Computed values

Formula & Symmetry & System & Method & Remark & Result \\
\hline
GaB$_5$N$_3$P$_3$ & No. 156 & at 4.5 GPa & GFN1-xTB (tight binding) & - & density of states within about 0.4 eV of the Fermi energy 0.090 states/eV per atom \\
GaB$_5$N$_4$As$_2$ & No. 38 & - & DFT (LDA) & - & density of states within about 0.4 eV of the Fermi energy 0.071 states/eV per atom \\
TaMo3S6Se2 & Imm2 & - & AM05 & doubtful & density of states within about 0.4 eV of the Fermi energy 0.235 states/eV per atom \\
RuIr$_2$VO$_8$ & No. 35 & constrained to the RuIr$_2$NbO$_8$ lattice & DFT-PBEsol & - & density of states within about 0.4 eV of the Fermi energy 0.555 states/eV per atom; degree of spin polarisation around E$_F$ 16.55 %; largest on-site spin moment 0.617 Bohr magnetons \\